DFT results

With r2SCAN, we obtain for GaHfMg (space group P63/mmc, hexagonal) an optical absorption per unit volume of a small spherical particle in water between 400 and 700 nm of 12 μm²/μm³ and an optical absorption per unit volume of a small spherical particle in water between 700 and 1350 nm of 4.6 μm²/μm³.

Calculations on MoNb2Pd (space group P4/mmm, tetragonal) with r2SCAN yield an optical absorption per unit volume of a small spherical particle in water between 400 and 700 nm of 9.0 μm²/μm³ and an optical absorption per unit volume of a small spherical particle in water between 700 and 1350 nm of 4.4 μm²/μm³.

With r2SCAN, we obtain for As2P2TiZr3 (space group P3m1, trigonal) an optical absorption per unit volume of a small spherical particle in water between 400 and 700 nm of 14 μm²/μm³ and an optical absorption per unit volume of a small spherical particle in water between 700 and 1350 nm of 5.8 μm²/μm³.

Calculations on HfMoRhTi (space group F-43m, cubic) with r2SCAN yield an optical absorption per unit volume of a small spherical particle in water between 400 and 700 nm of 9.4 μm²/μm³ and an optical absorption per unit volume of a small spherical particle in water between 700 and 1350 nm of 4.1 μm²/μm³.

With r2SCAN, we obtain for AuNpN (space group P4/nmm) an optical absorption per unit volume of a small spherical particle in water between 400 and 700 nm of 16 μm²/μm³ and an optical absorption per unit volume of a small spherical particle in water between 700 and 1350 nm of 4.4 μm²/μm³.

With r2SCAN, we obtain for Zr4AuAs (space group P4/mcc) an optical absorption per unit volume of a small spherical particle in water between 400 and 700 nm of 17 μm²/μm³ and an optical absorption per unit volume of a small spherical particle in water between 700 and 1350 nm of 4.7 μm²/μm³.

Calculations on AgMg5Rh4 (space group P4/mmm, tetragonal) with r2SCAN yield an optical absorption per unit volume of a small spherical particle in water between 400 and 700 nm of 25 μm²/μm³ and an optical absorption per unit volume of a small spherical particle in water between 700 and 1350 nm of 4.9 μm²/μm³.

Calculations on AgGa (space group Pmmn) with r2SCAN yield an optical absorption per unit volume of a small spherical particle in water between 400 and 700 nm of 8.5 μm²/μm³ and an optical absorption per unit volume of a small spherical particle in water between 700 and 1350 nm of 2.3 μm²/μm³.

With r2SCAN, we obtain for BaFSbZn (space group P4/nmm, tetragonal) an optical absorption per unit volume of a small spherical particle in water between 400 and 700 nm of 3.6 μm²/μm³ and an optical absorption per unit volume of a small spherical particle in water between 700 and 1350 nm of 0.15 μm²/μm³.

With r2SCAN+rVV10, we obtain for La8P3SeTe4 (space group R-3m, rhombohedral) an optical absorption per unit volume of a small spherical particle in water between 400 and 700 nm of 8.4 μm²/μm³ and an optical absorption per unit volume of a small spherical particle in water between 700 and 1350 nm of 20 μm²/μm³.

Calculations on Hf2ScZr (space group R3m, rhombohedral) with r2SCAN yield an optical absorption per unit volume of a small spherical particle in water between 400 and 700 nm of 17 μm²/μm³ and an optical absorption per unit volume of a small spherical particle in water between 700 and 1350 nm of 5.2 μm²/μm³.

With r2SCAN, we obtain for Cu5In (space group Cmmm) an optical absorption per unit volume of a small spherical particle in water between 400 and 700 nm of 27 μm²/μm³ and an optical absorption per unit volume of a small spherical particle in water between 700 and 1350 nm of 0.68 μm²/μm³.

With r2SCAN, we obtain for Cu5Ga2Al (space group I4/mmm) an optical absorption per unit volume of a small spherical particle in water between 400 and 700 nm of 14 μm²/μm³ and an optical absorption per unit volume of a small spherical particle in water between 700 and 1350 nm of 3.4 μm²/μm³.

Calculations on Ni3InGa2 (space group P6/mmm) with r2SCAN yield an optical absorption per unit volume of a small spherical particle in water between 400 and 700 nm of 23 μm²/μm³ and an optical absorption per unit volume of a small spherical particle in water between 700 and 1350 nm of 3.5 μm²/μm³.

Calculations on LaMg2Au2Sn2 (space group R-3m) with r2SCAN yield an optical absorption per unit volume of a small spherical particle in water between 400 and 700 nm of 11 μm²/μm³ and an optical absorption per unit volume of a small spherical particle in water between 700 and 1350 nm of 5.4 μm²/μm³.

With r2SCAN, we obtain for La4IrSn2 (space group C2/m) an optical absorption per unit volume of a small spherical particle in water between 400 and 700 nm of 15 μm²/μm³ and an optical absorption per unit volume of a small spherical particle in water between 700 and 1350 nm of 5.1 μm²/μm³.

With r2SCAN, we obtain for LaAgAl2Si (space group Imm2) an optical absorption per unit volume of a small spherical particle in water between 400 and 700 nm of 12 μm²/μm³ and an optical absorption per unit volume of a small spherical particle in water between 700 and 1350 nm of 5.1 μm²/μm³.

Calculations on γ′-AlCu3 with r2SCAN yield an optical absorption per unit volume of a small spherical particle in water between 400 and 700 nm of 28 μm²/μm³ and an optical absorption per unit volume of a small spherical particle in water between 700 and 1350 nm of 1.6 μm²/μm³.

With r2SCAN, we obtain for SrSc(BO3)2 (space group R-3) an optical absorption per unit volume of a small spherical particle in water between 400 and 700 nm of 3.0 μm²/μm³ and an optical absorption per unit volume of a small spherical particle in water between 700 and 1350 nm of 11 μm²/μm³.

With r2SCAN, we obtain for HfMnSb2 (space group P-3m1, trigonal) an optical absorption per unit volume of a small spherical particle in water between 400 and 700 nm of 14 μm²/μm³ and an optical absorption per unit volume of a small spherical particle in water between 700 and 1350 nm of 7.4 μm²/μm³.

Calculations on PtScSn (space group P-62m, hexagonal) with r2SCAN yield an optical absorption per unit volume of a small spherical particle in water between 400 and 700 nm of 11 μm²/μm³ and an optical absorption per unit volume of a small spherical particle in water between 700 and 1350 nm of 3.8 μm²/μm³.

Calculations on CaPd4Sb2 (space group P42/mnm, tetragonal) with r2SCAN yield an optical absorption per unit volume of a small spherical particle in water between 400 and 700 nm of 26 μm²/μm³ and an optical absorption per unit volume of a small spherical particle in water between 700 and 1350 nm of 5.3 μm²/μm³.

Calculations on Ag4LaSr (space group Immm, orthorhombic) with r2SCAN yield an optical absorption per unit volume of a small spherical particle in water between 400 and 700 nm of 36 μm²/μm³ and an optical absorption per unit volume of a small spherical particle in water between 700 and 1350 nm of 6.0 μm²/μm³.

With r2SCAN, we obtain for BPd3 (space group P6322, hexagonal) an optical absorption per unit volume of a small spherical particle in water between 400 and 700 nm of 21 μm²/μm³ and an optical absorption per unit volume of a small spherical particle in water between 700 and 1350 nm of 5.2 μm²/μm³.